Simulation summary

When a silicon vacancy (V_Si) in zircon-type HfSiO4 (net spin 2 μB at charge 0 and 1 μB at charge -1) is calculated with r²SCAN (remark: the same atoms are lower as another defect; this method missed its lab check), the E(0/1-) - E_VBM is 1.63 eV and the E_CBM - E(0/1-) is 4.37 eV.

When CHF2CN → CHFCN + F (gas phase) (parent molecule: difluoroacetonitrile) is calculated with PBE0-D3(BJ)//ωB97X-D3(BJ) (remark: not checked against measurements), the bond cleavage energy at 0 K is 4.35 eV.

We ran r2SCAN+rVV10 on wurtzite-type AlN with zinc substituted on 25% and molybdenum on 8.33% of the cation sites (stress-free, one quasi-random Al32Zn12Mo4N48 cell) and found that its mass density is 4.238 g/cm^3.

We ran PBEsol ΔSCF on r2SCAN+rVV10 geometries on a Si atom (in SiH2; bonded to 2 H, and to 2 O and Zr of the surface) of reacted SiH2I2 (split into SiH2 (on O and Zr), I (on Zr) and I (with no bond to the surface)) on hydroxylated monoclinic ZrO2(-111), with 4.5 bridging OH per nm² (coverage 0.75 per nm²) (remark: its lab check passed, but had no case like this; other products may be lower) and found that its Si 2p3/2 core-electron binding energy (CEBE) from the adsorbate-free substrate's vacuum level on a scale anchored to one measured line is 106.36 eV.

We ran rev-vdW-DF2 on AlH3(ads) → AlH2(ads) + H(ads) on the Ru(0001) surface and found that its length of the breaking Al-H bond in the transition state is 2.51 Å, its abs(ν_imag) at the TS, rigid slab is 443 cm-1, its total net Bader charge of the adsorbed species in the TS geometry is 0.63 e and its ZPE(TS) − ZPE(reactant state) is -0.07 eV.

When diffusion of interstitial tin in TiSi2 (Fddd) (axes a < b < c) is calculated with PBEsol on r2SCAN geometries (remark: not checked against measurements), the diffusion barrier along [10-1] is 1.73 eV, the Em (3D) is 1.91 eV, the transition-state solution energy of Sn, highest saddle, vs. elemental bulk Sn is 5.41 eV, the relative energy of the true interstitial configuration, referenced to the most stable configuration with the atom on a host site is 3.12 eV and the migration barrier for purely interstitial diffusion, without occupying a host lattice site is 2.27 eV.

We ran transition-state theory on optB88-vdW//r2SCAN+rVV10 (no better than guessing on published processes) on the initial uptake of bis(ethylcyclopentadienyl)ruthenium after the inhibitor acetylacetone (enol) (100 Pa; a layer with a one-molecule gap in each cell wherever it stays) on clean Ru(0001) vs. amorphous TiO2 with 4.1 OH/nm² (precursor at 10 Pa) (remark: r2SCAN+rVV10 missed its lab check on sticking probabilities; first steps on ideal surfaces, not a film's selectivity; one patch of a glass that a learned potential made; this approach missed its lab check on selectivity; uptake on Ru(0001) may be too high) and found that its log10 of the ratio of the uptake rate on Ru(0001) to that on TiO2 at 150 °C is 19.0.

When the pre-reaction complex of the gas-phase reaction CH3CH2OH + SiH(NH2)3 → H2 + Si(NH2)3(OCH2CH3) (singlet; second reactant: a molecular model of a hydride on nitride; surface modeled: silicon nitride) is calculated with ωB97M-V//ωB97X-D3(BJ) (remark: not checked against measurements), the ΔH_298 with respect to the isolated reactants is -27.1 kJ/mol.

When the aqueous cleavage of the Y-O bond of Y(OH)F(H2O)-OY(OH)2(H2O) (a cluster model of Y2O3) by F⁻ (3 further explicit waters, etchant at 1 mol/L, a path on which the metal first binds the new group) is calculated with ωB97M-V/SMD//B3LYP-D4 (remark: this method missed its lab check; includes the metal's uptake of water; the metal may hold too few waters; forms with a further bridge, which can be much lower, were left out), the ΔG of the reactant complex vs. separated reactants (25 °C) is -33.8 kJ/mol, the Gibbs free energy of the first transition state (Y-F bond formation) relative to the separated reactants at 25 °C is -21.1 kJ/mol, the G_rel of the intermediate after coordination of a new non-water ligand to the metal and before bond cleavage (25 °C, reference: separated reactants) is -79.5 kJ/mol, the Gibbs free energy of TS2 (Y–O bond cleavage) relative to the separated reactants at 25 °C is -34.2 kJ/mol and the Gibbs free energy of the product complex relative to the separated reactants at 25 °C is -36.8 kJ/mol.

We ran transition-state theory on RPBE//r2SCAN+rVV10 on the etch step (*N)2SiF2 + FNO(g) → (*N)SiF3 + *N(NO) (FNO breaking the Si-N back bond; once the site has reacted with 1 HF) on amorphous Si3N4 with 4.3 F and 4.3 NH per nm² (at the Si that starts bonded to F at 1.58, F at 1.58, N at 1.72 and N at 1.74 Å, whose 1.72 Å bond breaks, 1.16 nm² cell) (remark: r2SCAN+rVV10 missed its lab check on barriers; a lower path may exist; its edge-sharing tetrahedra may be unusually reactive; one patch of a glass that a learned potential made; one site of one small amorphous model; the surface is metastable, as it has a lower form) and found that its log₁₀ of the barrier-crossing rate (s⁻¹ per free site) from the gas phase at 25 °C and 1 Torr is -13.8, its log₁₀ of the barrier-crossing rate (s⁻¹ per free site) from the gas phase at 250 °C and 1 Torr is -7.3 and its log₁₀ of the barrier-crossing rate (s⁻¹ per free site) from the gas phase at 600 °C and 1 Torr is -3.7.

When an O atom (bonded to 3 In and 1 Ga; 3.32 Å from the defect) at an O vacancy (charge +2; the missing O was bonded to 2 In and 1 Ga; nearest metals In at 2.0 Å, In at 2.2 Å, Ga at 2.3 Å, In at 3.6 Å and Zn at 3.8 Å) in amorphous In-Ga-Zn oxide (In:Ga:Zn = 10:1:1) is calculated with r²SCAN (remark: not checked against measurements; a learned potential made the glass; includes a lasting rearrangement of the glass; without the cell's charged background, about 0.2 eV higher per unit of positive charge; with the core hole its sign may differ), the ΔEB(O 1s, initial state) with respect to the pristine-film O average is 0.18 eV and the initial-state contribution to the O 1s binding energy shift, referenced to the same atom with no defect present is -0.22 eV.

We ran ωB97M-V/C-PCM//B3LYP-D4 on the aqueous oxidation of the Ge-H bond of GeH(GeH3)2-H (a cluster model of germanium) by H2O2 with NH3 (3 further explicit waters, etchant at 1 mol/L, its parts already together, one-step oxidation) (remark: this method missed its lab check; probably too high, as this functional overestimates saddles with a long O-O bond) and found that its Gibbs energy of the transition state relative to the separated reactants (Ge-O forms, H-O forms, Ge-H breaks, O-O breaks and H transfer, 25 °C) is 177.1 kJ/mol.

We ran LAK on r2SCAN geometries on an O atom (bonded to 1 In, 1 Ga and 2 Zn; to 1 In, 2 Ga and 1 Zn without the defect; 3.52 Å from the defect) at an O vacancy holding two H (charge +2; as one H on metal and a hydroxyl; the missing O was bonded to 2 In and 1 Zn; nearest metals In at 2.0 Å, In at 2.3 Å, Zn at 2.7 Å, Ga at 3.4 Å and Ga at 3.6 Å) in amorphous InGaZnO4 (remark: such values missed their lab check; a learned potential made the glass; the structure isn't a minimum in HSE06) and found that its ¹⁷O NMR quadrupolar coupling parameter C_Q is -2.58 MHz.

We ran r2SCAN+rVV10 on an unsupported monoclinic θ-Al2O3(100) film (C2/m, 6 cation layers) (indexed on a 11.8 × 2.9 × 5.6 Å cell, 2×1 cell, with 5 H2O taken up on each face per 33 Å² cell) (remark: not checked against measurements; some molecules are loosely bound and turn easily; sensitive to the arrangement of H) and found that its average bond length in cation layer 1 from the surface with the higher vacuum level is 1.864 Å, its average bond length in cation layer 2 from the surface with the higher vacuum level is 1.850 Å, its average bond length in cation layer 3 from the surface with the higher vacuum level is 1.850 Å, its average bond length in cation layer 4 from the surface with the higher vacuum level is 1.850 Å, its average bond length in cation layer 5 from the surface with the higher vacuum level is 1.850 Å and its average bond length in cation layer 6 from the surface with the higher vacuum level is 1.864 Å.

When the reaction Ga(C2H5)3(g) → Ga(C2H5)2* + C2H5* (dissociative adsorption; Ga(C2H5)2 goes to the N atom and C2H5 to the Al atom) at two bonded surface atoms (bare Al and bare N) on AlN(10-10) clean surface (1.23 nm² cell) is calculated with r2SCAN+rVV10, the ΔZPE_ads before reaction is 0.04 eV and the ΔE_ZPE of the product state, referenced to the separated reactants is 0.00 eV.

When the reaction O-H* + Hf(MeCp)2Me(OMe) → O-Hf(MeCp)2(OMe)* + CH4 (Hf(MeCp)2Me(OMe) = methoxo(methyl)bis(methylcyclopentadienyl)hafnium) at a full inhibitor layer of acetylacetone (enol) (bound by Hacac + OH* → C5H7O2* + H2O; 3.3 per nm²), less one molecule per cell, on a-HfO2 (6.7 OH/nm²) (1.19 nm² cell) is calculated with r2SCAN+rVV10 (remark: not checked against measurements; an unconfirmed saddle; one patch of a glass that a learned potential made), the transition-state energy relative to the separated reactants is 1.16 eV, the energy barrier with respect to the adsorbed state is 2.02 eV and the inhibitor-induced shift in transition-state energy (inhibited minus uninhibited surface, each at its best site) is 1.78 eV.